DFT results

formula & symmetry & system & functional & remark & result & experiment \\
\hline
ilmenite-type CaSnO3 & - & - & B3LYP & - & magnetic moment 0.00 Bohr magnetons per atom & - \\
MnAg3Au2 intermetallic & C2/m & - & r²SCAN & - & maximum local moment m_max 4.34 μB; μ_0M_s 0.00 T; abs(P(EF)) 0.00 %; magnetic energy difference ΔE = E_other − EFM (lowest-energy other order) -20 meV per magnetic atom & - \\
sodium hafnium nitride NaHf2N3 & P6_3/mmc & - & r²SCAN & - & mass density 9.24 g/cm3; energy above the convex hull of competing phases 8 meV/atom; cohesive energy of the solid 6.35 eV atom⁻¹ & - \\
cesium zinc telluride Cs2ZnTe2 & Ibam & - & r2SCAN+rVV10 & - & calculated minimum direct energy gap 2.64 eV & - \\
NaSc3Ga4Hf2N10 & R3m & - & HSE & - & calculated band gap 0.00 eV & - \\
KSr2GdSn12O16 & P3 & - & r²SCAN & - & bulk modulus 33 GPa & - \\
gadolinium copper magnesium oxide Gd7Cu16MgO32 & P1 & - & r2SCAN+U & - & ΔHf -1.80 eV atom⁻¹ & - \\
indium rhenium nitride InRe3N6 & P6_322 & elements: metals & r²SCAN & - & formation energy E_f of the most favorable swap defect between two different elements 6.63 eV & - \\
gadolinium copper zinc oxide Gd7Cu16ZnO32 & P1 & - & HSE & the magnetic order is undecided & magnetic moment 1.00 Bohr magnetons per atom & - \\
Gd7Rh17 intermetallic & P-43m & (210) face & r²SCAN & - & surface energy 1.88 J/m^2 & - \\
cesium palladium indium germanide CsPd2InGe & P4/nmm & no spin & r2SCAN+rVV10 & - & mass density 7.33 g/cm3; cohesive energy of the solid 3.67 eV atom⁻¹; DOS at EF 0.477 per eV per atom & - \\
Sc6Al4B9 & P-3m1 & - & r²SCAN & - & average volume per atom 12.5 Å^3/atom & - \\
V7Te & Pm-3 & - & r²SCAN & - & average volume per atom 14.1 Å^3/atom & - \\
rock-salt CdS & - & - & HSEsol & - & ΔHf -0.66 eV atom⁻¹ & CdS (α (hexagonal), P63mc): formation enthalpy = -162 kJ/mol, or -0.84 eV/atom (298 K) \\
copper zinc tin oxide Cu2ZnSnO4 & P2/c & - & HSE & - & calculated band gap 1.77 eV & - \\
La3CSb & Cmmm & - & r²SCAN & - & ΔHf -0.71 eV atom⁻¹ & - \\
Ni26Bi15S16 & Pm & (010) surface & r²SCAN & on the NiS side of (010), next to Ni & r²SCAN barrier height Eb for dissociative chemisorption of gaseous H2 0.7 eV; H2 dissociated-state energy with the fragments next to each other (r2SCAN meta-GGA) 0.23 eV; r²SCAN transition state energy for dissociative chemisorption of H2 0.70 eV & - \\
barium yttrium telluride BaY2Te4 & Pnma & - & DD-RSH-CAM with spin-orbit coupling & - & calculated band gap 1.37 eV & - \\
niobium vanadium carbide NbV5C3 & C2/m & (20-1) face & r²SCAN & - & surface energy 2.98 J/m^2 & - \\
LiZnSiO3(OH) & P2_1 & - & r2SCAN+D4 & - & magnetic moment 0.00 Bohr magnetons per atom & - \\
Mg4Cd3Se2S5 & I-4m2 & (101) face & r²SCAN & - & surface energy 0.60 J/m^2 & - \\
BaScGa intermetallic & P-62m & (10-11) face & GGA-PBEsol & - & vacuum work function 2.84 eV & - \\
Sc2MgCu2 intermetallic & P4/mbm & (111) face & r²SCAN & - & surface energy 1.39 J/m^2 & - \\
MoTe15O48 & R-3 & (02-21) surface & r²SCAN & may be polar & surface energy 1.38 J/m^2 & - \\